Calculated properties

Q: What does DFT-r2SCAN give for Pt at an interstitial site (Pt_i) in NbSi2 (space group P6_222)?
A: The Pt Bader charge is -2.94 e, the Pt magnetic moment is 0 μ_B, the relaxation volume is 26.3 Å³, the shortest Pt-Si interatomic distance is 2.23 Å and the shortest Pt-Nb interatomic distance is 2.75 Å.

Q: What does DFT-r2SCAN give for interstitial Pt (Pt_i) diffusion in TiTaN2 (space group I4_1/amd) (chemically ordered alloy)?
A: The net atomic charge of Pt from Bader analysis, lowest-energy state is -1.47 e, the magnetic moment of the platinum atom in the minimum-energy configuration is 0 μ_B, the ground-state relaxation volume is 29.1 Å³, the shortest Pt–Ti interatomic distance in the most stable configuration is 2.38 Å, the shortest Pt–Ta interatomic distance in the most stable configuration is 2.45 Å and the shortest Pt–N interatomic distance in the most stable configuration is 2.72 Å.

Task: estimate the DFT-r2SCAN result for Pt migration by the interstitial mechanism in Mo3Si (space group Pm-3n).
Answer: q_Bader(Pt) at the transition state -1.68 e, μ(Pt) at the transition state 0 μ_B, saddle-point relaxation volume 27.3 Å³, minimum Pt-Si distance at the transition state 2.08 Å and minimum Pt-Mo distance at the transition state 2.40 Å

Task: estimate the r²SCAN on r²SCAN+rVV10 geometries result for a surface Pt atom (bonded to H and 9 Pt; level with the adsorbate-free surface's top heavy atom; one of 3 alike) beside the adsorbed product of the step Pt(MeCp)Me3 → C9H15Pt* + H* (Pt(MeCp)Me3 dissociates at a C-H bond of the ring's methyl) on pristine Pt(111) (surface coverage 0.94 nm⁻²) (remark: the program warned about the relaxation's electronic state; the product may have lower forms).
Answer: ground-state partial charge on Pt from Bader analysis -0.04 e and Q_Bader of Pt (final state, incl. core-hole charge) 0.02 e